{"compound": "AlCd3Pt4", "space_group": "No. 139", "method": "PBEsol", "average volume per atom [Å³ per atom]": 16}
{"compound": "AlCsTe2", "space_group": "No. 71", "system": "under 8 GPa pressure", "method": "r2SCAN", "average volume per atom [Å³ per atom]": 31}